DFT results

| crystal | space group | case | theory | result |
|---|---|---|---|---|
| IrNi3 | R-3m | (11-20) surface, 7.8 Å film | GGA-PBE | density of states within about 0.2 eV of the Fermi level 1.758 states/eV per atom; spin polarisation near the Fermi level -46.53 %; largest spin moment on one atom 0.806 μB |
| PtPdSi2 (010) | Pmc2_1, #26 | film 12.2 angstroms in thickness | LDA | density of states within about 0.2 eV of the Fermi level 0.448 states/eV per atom |